Simulation summary

crystal; symmetry; case; theory; remark; result
Ba2NiOsO6; Fm-3m; Y substituting for Ba, 1 in 8; r²SCAN; -; "electronic density of states near the Fermi level (within about 0.4 eV) 0.306 states/eV per atom; spin polarization near the Fermi level 99.29 %; net spin magnetisation per cell 17 μB; maximum local spin moment 1.733 μB"
Sc6SiS5; C2/m; In substituting for Si, 1 in 4; r²SCAN; -; "length of lattice vector a 6.468 Å; b-axis length 11.19 Å; unit-cell parameter c 6.462 Å; mean distance between the dopant and its 6 nearest neighbours 2.744 Å; volumetric strain based on volume per atom 0.880 %"
Li2PdBr6; P-31m; -; TASK; -; CBM effective mass 3.38 m_e
SnSb2Te4; R-3m; gold substitutional on antimony, 1/8 substitution; HSE06; -; "calculated max. energy gap near E_F 0.486 eV; calculated electronic gap between occupied and empty levels 0.000 eV"
GaAlP2; P2_1/m; (001) facet, 12.9 Å thick film; GAM; -; ionization potential 5.01 eV
WReTe4; P-1; -; LDA; -; electronic density of states near the Fermi level (within about 0.4 eV) 0.356 states/eV per atom
Mg15Bi; P-6m2; neutral magnesium vacancy (site 4 of 5), 32-atom cell, Bi-rich growth conditions; r²SCAN; -; energy of formation 0.54 eV
ScPbIO6; P312; (11-20) facet, 10.7 Å thick film; HSE06; -; calculated minimum direct band gap 3.499 eV
InGa4N5; Imm2; oxygen substitutional on nitrogen (next to 2 Ga and 2 In), 1/15 substitution; r²SCAN; -; substitution energy -1.48 eV
Sc2In3; P4/m; neutral indium on the scandium site, periodic cell with 30 atoms; PBEsol; -; electronic density of states near the Fermi level (within about 0.4 eV) 0.674 states/eV per atom
AgNi2GaF8; Cmmm; -; MGGAC; -; maximum local spin moment 1.801 μB
KZnSb; P6_3/mmc; (11-20) facet, 9.0 Å thick film; GAM; -; electron affinity (EA) 2.78 eV
Cu2AlGaBr8; C2; -; evGW0@r2SCAN; -; calculated band gap 4.13 eV
Y2C; Fd-3m; (001) surface, 5.1 Å film; r²SCAN; -; "mean nearest-neighbour distance 2.364 Å; slab thickness d between the centres of the outermost atoms 2.597 Å; closest atom–atom distance 2.339 Å"
TaV2W2Si10; I4/mmm; molybdenum substitutional on tungsten, Mo doping level: 12.5%; r²SCAN; -; electronic density of states near the Fermi level (within about 0.4 eV) 0.267 states/eV per atom
Ta3W2N5; Amm2; neutral nitrogen vacancy (site 3 of 5), 50-atom simulation cell, with respect to the elemental phases; r2SCAN+SOC; doubtful: it includes the strain energy of another functional's geometry; energy of formation 2.73 eV
Pt3S2TeSe3; -; two-dimensional crystal; LDA; doubtful; electron affinity (EA) 4.84 eV
Sc5Si3; I4/mcm; (101) surface, 9.5 Å film; PBEsol; -; electronic density of states near the Fermi level (within about 0.2 eV) 1.089 states/eV per atom
CuPtF6; R-3; vanadium substitutional on platinum, 1/4 substitution; PBEsol; -; "electronic density of states near the Fermi level (within about 0.4 eV) 0.336 states/eV per atom; spin polarization near the Fermi level -83.74 %; net spin magnetisation per cell 3 μB; maximum local spin moment 0.635 μB"
Cd2SSe; Pmm2; neutral selenium vacancy (site 1 of 3), periodic cell with 32 atoms; r2SCAN+rVV10; -; "calculated max. energy gap near E_F 1.715 eV; calculated electronic gap between occupied and empty levels 1.715 eV"
CoCu8; Immm; -; HSE06; -; net magnetic moment μ 0.22 μB per atom
Ru2Ir3Zn; P4/mmm; -; PET-OMAD-S (machine-learned potential); -; "G_VRH 169.7 GPa; isotropic Young's modulus in the Voigt–Reuss–Hill (VRH) scheme 423.4 GPa; c11 591.0 GPa; c12 118.0 GPa; c13 178.5 GPa; c33 402.2 GPa"
Zr6FeSi2; P31m; zinc substitutional on silicon, 1/6 substitution; HSE06; -; electronic density of states near the Fermi level (within about 0.4 eV) 0.770 states/eV per atom
silver indium telluride; P3m1; (11-20) facet, 6.8 Å thick film; PBEsol; -; ionization potential 5.14 eV